(010) ScInN2 surface in Pmmn, no. 59, 6.9 Å film; PBE; ionization potential: 4.17 eV